## Sr2ZnCd3Ge2Si2 (C2)
DFT (PBEsol) results
density of states within about 0.2 eV of the Fermi level: 0.282 states/eV per atom